r2SCAN+rVV10 predicts that As2TeS2 [No. 14] has a formation energy of -0.12 eV per atom.
r²SCAN gives Pd6S [No. 164] a magnetic moment of 0.00 μB per atom.